First-principles data

Compound, Space group, Method, Magnetic moment [μB per atom]
VBaO3, P63/mmc, DFT (r2SCAN), 0.10
Pb2SbF, R-3m, r2SCAN+rVV10, 0.00